Calculated properties

We ran HSE06 on r2SCAN geometries on an O vacancy holding one H (charge 0; as H on metal; the missing O was bonded to 1 Ga and 2 Zn; nearest metals Ga at 1.7 Å, Zn at 2.1 Å, In at 2.6 Å, Zn at 3.0 Å and Zn at 3.4 Å) in amorphous InGaZnO4 (remark: not checked against measurements; a learned potential made the glass; this form is never the stable one in HSE06) and found that its standard deviation of the whole ESR pattern from In, Ga and H hyperfine splittings is 818.8 mT, its standard deviation of the whole ESR pattern from In, Ga and H hyperfine splittings (without the nucleus that adds most) is 14.5 mT and its participation ratio of the spin (as a share of a cell of about 170 atoms) is 0.022.